DFT results

With HSE06 on r²SCAN geometries, we obtain for an In atom (bonded to 5 O; to 6 O without the defect; 2.33 Å from the defect) at an O vacancy (charge 0; the missing O was bonded to 1 In and 2 Ga; nearest metals Ga at 1.5 Å, Ga at 1.6 Å, In at 2.3 Å, In at 3.5 Å and Ga at 3.6 Å) in a-In-Ga-O (cation ratio In:Ga = 1:1) (remark: such values missed their lab check, which had only other elements; a learned potential made the glass; includes a lasting rearrangement of the glass) a quadrupole coupling C_Q of ¹¹⁵In of 332 MHz.
With r2SCAN, we obtain for an interstitial O2 molecule in amorphous In2O3 (at a site beside a void where it rests at charge 0 as a triplet O2 molecule, with O bonded to no metal, and O bonded to no metal) (remark: a learned potential made the glass; not checked against measurements, and a related check on crystals missed; one site in one model; in a larger cell the conduction band may take its electrons) a transition level below conduction band (0/-2) of -0.13 eV, a transition level below conduction band (0/-1) of 0.12 eV and a transition level below conduction band (-1/-2) of -0.37 eV.
With CCSD(T)//ωB97X-D3(BJ), we obtain for the gas-phase dissociation SiMe(NH2) → Si(NH2) + CH3 (remark: not checked against measurements) a bond dissociation energy at 0 K of 3.09 eV.
With transition-state theory on rev-vdW-DF2//r²SCAN+rVV10, we obtain for the reaction N-H* + SiH3Me → N-SiH2Me* + H2 (SiH3Me = methylsilane) on a-Si3N4 with an areal density of 4.3 per nm² for NH2 and 4.3 per nm² for NH (surface cell area 1.16 nm², p = 10 Pa) (remark: this method missed its lab check on sticking probabilities; its edge-sharing tetrahedra may be unusually reactive; one patch of a glass that a learned potential made; the slab has a lower form) a Arrhenius activation energy of the reaction from the adsorbed state (250 °C) of 1.27 eV, a log10 of the rate constant of the reaction from the adsorbed state in s⁻¹ (250 °C) of -1.7, a log10 of the reverse rate constant in s⁻¹ (250 °C) of -8.4 and a log10 of the reaction probability per collision (250 °C) of -15.0.
Calculations on the aqueous cleavage of the Si-N bond of Si(NH2)3-NHSiH3 (a cluster model of silicon nitride) by HF with HCl (3 further explicit waters, etchant at 1 mol/L, its parts already together, an alternative to the lowest path found, associative path) with PBE0-D3(BJ)/SMD//B3LYP-D4 (remark: this method missed its lab check; ωB97M-V's Si-N barriers are far below those from measured etch rates) yield a Gibbs energy barrier at 25 °C (largest rise from the reactants or any minimum reached first) of 54.4 kJ/mol.
With r²SCAN-D4//ωB97X-D3(BJ), we obtain for the gas-phase dissociative ionization e⁻ + SnH3(CF3) → SnH3 + CF3⁺ + 2 e⁻ (remark: not checked against measurements) a thermochemical threshold energy at 0 K of 11.71 eV.
With PBEsol, we obtain for the step along [1-10] on the (110) surface of W [Im-3m] (vicinal (3 3 -2), 4.7 Å terraces, step height 1 ML, no reconstruction, W site with CN = 11 for r_cut = 3.28 Å) an outward displacement from the bulk site (normal to the vicinal surface) of -0.03 Å, a mean change in its bond lengths from the bulk of -1.3 % and a centre of its occupied d states (relative to the Fermi level) of -2.73 eV.
Calculations on the gas-phase dissociation VO(NH2)2 → V(NH2)2 + O with CCSD(T)//ωB97X-D3(BJ) (remark: not checked against measurements; some of this molecule's thresholds have a large triples correction) yield a bond dissociation energy at 0 K of 6.99 eV.
Calculations on the H–Ta pair (neutral atoms, isolated) (lowest state found, referenced to the free atoms) with scalar-relativistic r²SCAN (remark: not checked against measurements) yield an interaction energy (0.07 Å apart) of 7999.0 eV, an interaction energy (0.1 Å apart) of 4560.4 eV, an interaction energy (0.125 Å apart) of 3128.2 eV, an interaction energy (0.15 Å apart) of 2247.4 eV, an interaction energy (0.2 Å apart) of 1254.0 eV and an interaction energy (0.25 Å apart) of 758.3 eV.
Calculations on F trapped at a vacancy of N in WN [Pm-3m] (F next to 4 W and 8 N) with r2SCAN (remark: rough, from a coarse k-mesh) yield a relaxation volume of 3.4 Å³.
Calculations on V_O near the interface of HfO2/SiO2 on Si0.75Ge0.25(001) pseudomorphically strained to Si (2.6 Å into the amorphous SiO2 from interface 1, the upper (001) face of Si0.75Ge0.25 against SiO2, total charge 0, reaction: among the atoms of Si-Si + H2, a step that breaks H-H and forms Hf-O, Si-H and Si-H) with RPBE (remark: one path at one site in one model; not checked against measurements) yield an energy of the final state relative to the neutral site alone and H2 in the gas of -1.63 eV.
With r2SCAN, we obtain for the coherent twin boundary on (111) in AlSb [F-43m] (rotational twin, p-type, carrier concentration 2×10^20 cm^-3) an expansion normal to the fault of 0.023 Å.
Calculations on the In_Ta defect 4.0 Å beneath the Al-terminated (110) surface of Al3Ta with rev-vdW-DF2 yield a height of In above the clean surface's top atoms of -3.25 Å, a displacement of In from the lattice site of 0.72 Å, a distance from In to the nearest Al of 2.77 Å, a distance from In to the nearest Ta of 3.34 Å, a Bader charge of In of -0.73 e and a largest displacement of a host atom of 0.66 Å.
With HSE06 on r²SCAN+rVV10 geometries, we obtain for w-GaN:Sc with Sc at 41.7% of cation sites, filling adjacent (0001) cation layers successively (mechanically free, Ga28Sc20N48 cell, lowest of the unconstrained pathways found for reversing the polarization of 48 formula units) (remark: not checked against measurements) a switching barrier of 64.8 meV per formula unit.
Calculations on an iridium dopant on a hafnium site in monoclinic HfO2 [P21/c] (spin magnetic moments of 1 and 0 μB in charge states 0 and -1, respectively) with DD-r²SCAN (remark: such values missed their lab check) yield a vertical emission energy if radiative (electron capture at charge 0) of 2.65 eV and a vertical photoionization energy (electron release from charge -1) of 4.42 eV.
With r²SCAN-D4//ωB97X-D3(BJ), we obtain for the gas-phase dissociation SeH(NH2) → Se(NH2) + H (remark: not checked against measurements) a bond dissociation energy at 0 K of 2.72 eV.
With RPBE at r²SCAN's lattice, we obtain for As on Si's site next to N on Si's site in diamond cubic Si [Fd-3m] (charge 0, C3v symmetry) a mean distance from N to 3 Si neighbours (for the defect's N, 64-site cell, one k-point) of 1.848 Å.
With optB88-vdW//rev-vdW-DF2, we obtain for the reaction Ru(C2H5)Cp(CO)2* → Ru(C2H5)Cp(CO)* + CO* on Ru(0001) precovered with 3.8 NH per nm² (slab area 1.59 × 10⁻¹⁴ cm² per cell) (remark: the same calculation in rev-vdW-DF2 missed its lab check on clean surfaces' barriers) an activation barrier from the adsorbed reactant of 0.37 eV, an energy of the transition state relative to the gas-phase reactant of -1.88 eV and an energy of the transition state less that on the clean surface, both relative to the gas of 0.71 eV.
With RPBE + transition-state theory with r²SCAN vibrations, we obtain for Ru2Si [Pnma] (0.2 at.% excess Si) (remark: the same calculation in r2SCAN missed its lab check on diffusion in compounds; a lower path may exist) a Arrhenius activation energy at 300 °C of the net-transport (not tracer) diffusivity of whole formula units (along a) of 2.71 eV, a log10 of the net-transport (not tracer) diffusivity of whole formula units in cm²/s at 100 °C (along a) of -39.0, a log10 of the net-transport (not tracer) diffusivity of whole formula units in cm²/s at 300 °C (along a) of -26.2 and a log10 of the net-transport (not tracer) diffusivity of whole formula units in cm²/s at 400 °C (along a) of -22.7.
Calculations on the O_N substitution in the TiN(001)/amorphous Ta2O5/TiN(001) sandwich (at a depth of 4.2 Å into the electrode from interface 1, bonded to 6 Ti, 8.6×10¹³ cm⁻²) with PBEsol (remark: one site in one model) yield a Bader charge of the O atom of -1.40 e.
With r2SCAN, we obtain for a Zn atom (bonded to 5 O; to 4 O without the defect; 3.11 Å from the defect) at interstitial H (charge -1; as H on metal; nearest metals In at 1.8 Å, In at 1.9 Å, Zn at 3.1 Å, In at 3.3 Å and Ga at 3.3 Å) in a-InGaZnO (In:Ga:Zn = 4:1:1) (remark: not checked against measurements; a learned potential made the glass; usually not the lowest form at this charge; without the cell's charged background, about 0.2 eV higher per unit of positive charge; with the core hole its sign may differ) an initial-state Zn 1s binding-energy shift (relative to its element's mean in the defect-free film) of -0.13 eV and an initial-state Zn 1s binding-energy shift (relative to the same atom without the defect) of -0.30 eV.
With r²SCAN+rVV10, we obtain for the reaction Ru(dmbd)(CO)3 → C9H9O3Ru* + H* (by C-H scission, on the surface's metal atoms; Ru(dmbd)(CO)3 = tricarbonyl(2,3-dimethylbutadiene)ruthenium) on Mo(110), with half a layer of O in threefold hollows (2×1) (1.12 nm² cell) (remark: this method missed its lab check on barriers) a transition-state energy (relative to the separated reactants) of -0.52 eV.
With PBEsol ΔSCF on r²SCAN+rVV10 geometries, we obtain for a Ta atom (bonded to 5 F, and to O of the surface) of intact adsorbed TaF5 on α-cristobalite SiO2(101) with 4.9 single silanols per nm² (coverage 0.61 per nm²) (remark: its lab check passed, but had no case like this; its calibration, in a metal, may not carry over; less sure, as electrons probably drifted into a level that the hole pulls down; less sure for a transition metal in a compound) a core-level Ta 4f7/2 binding energy (from the vacuum level of the adsorbate-free surface, calibrated to one measured line) of 33.94 eV.
Calculations on an N atom (in C6H18HfN3; bonded to 2 C and Hf, and to Zr of the surface; one of 2 alike) of the adsorbed product of the step Hf(NMe2)4 → Hf(NMe2)3* + NMe2* on bare monoclinic ZrO2(-111) (coverage 0.75 per nm²) with r²SCAN on r²SCAN+rVV10 geometries (remark: the product may have lower forms) yield a Bader charge of N (ground state) of -1.34 e, a Bader charge of N (with the core hole, counting its charge) of -1.23 e, an adsorbate's gain of Bader electrons with the core hole (which overstates the charge transfer) of 0.23 and a range of the initial-state N 1s shifts over the like atoms (highest less lowest) of 0.34 eV.
Calculations on polar o-Hf0.5Zr0.5O2 with 6.25% of the cations replaced by Si ((111) thin film under -2% biaxial strain, one quasirandom Hf15Zr15Si2O64 supercell) with PBEsol (remark: not checked against measurements) yield a lattice constant a of 5.252 Å, a lattice constant b of 4.969 Å and a lattice constant c of 5.004 Å.
Calculations on gaseous Sn(SH) (name: (sulfanyl)tin) with ωB97X-D3(BJ) yield a harmonic wavenumber (mode 1 of 3 in ascending order) of 364 cm-1, a harmonic wavenumber (mode 2 of 3 in ascending order) of 613 cm-1 and a harmonic wavenumber (mode 3 of 3 in ascending order) of 2737 cm-1.
With r²SCAN-D4//ωB97X-D3(BJ), we obtain for gas-phase negative ion formation via e⁻ + MoHF5 → MoHF4 + F⁻ (remark: not checked against measurements) a thermochemical threshold energy at 0 K of 0.52 eV.
Calculations on the reaction Cu(hfac)2* → Cu(hfac)* + hfac* on Cu(111) (hfac: hexafluoroacetylacetonate) with r²SCAN+rVV10//rev-vdW-DF2 (remark: the same calculation in rev-vdW-DF2 missed its lab check) yield an activation barrier from the adsorbed reactant of 0.11 eV and an energy of the transition state relative to the gas-phase reactant of -1.97 eV.
With scalar-relativistic r²SCAN, we obtain for the Mo–Te pair (neutral atoms, isolated) (μ < 0 if Te is δ−, lowest-energy electronic solution found) a dipole moment (0.35 Å apart) of -1.38 D, a dipole moment (0.4 Å apart) of -2.84 D, a dipole moment (0.45 Å apart) of -3.61 D, a dipole moment (0.5 Å apart) of -3.64 D, a dipole moment (0.6 Å apart) of 0.06 D and a dipole moment (0.7 Å apart) of 2.25 D.
With r²SCAN+rVV10, we obtain for P21/c Hf0.5Zr0.5O2 co-doped with 3.12% La and 3.12% Y on the cation sublattice, charge-compensated by vacancies on 1.56% of O sites (fully relaxed, single Hf15Zr15LaYO63 SQS) a mean Bader charge of La of 2.13 e, a mean Bader charge of Hf of 2.72 e, a mean Bader charge of Zr of 2.68 e, a mean Bader charge of Y of 2.24 e and a mean Bader charge of O of -1.35 e.
With optB86b-vdW, we obtain for a van der Waals bilayer of WSSe in AbA BcB registry with the Se sides of its two Se-W-S layers facing each other (registry given bottom first, anions in caps) (remark: not checked against measurements) an electrostatic potential step (vacuum above minus below) of -37.5 mV, an interlayer shear mode of rigid layers of 15.1 cm-1, an interlayer breathing mode of rigid layers of 26.5 cm-1, a splitting of the top two valence bands at K of 47 meV and a mean electrostatic potential at the upper layer's atoms minus the lower's of -35.5 mV.
Calculations on 2H-MoSe2 (P63/mmc) with 6.25% of the Se atoms replaced by P (2.0×10²¹ cm⁻³) (bulk layered host at its undoped r2SCAN+rVV10 lattice constants, regularly spaced neutral dopants, without spin-orbit effects) with LAK on r²SCAN+rVV10 geometries (remark: not checked against measurements) yield a Fermi level below the valence band edge (undoped host with as many holes in jellium) of 0.471 eV.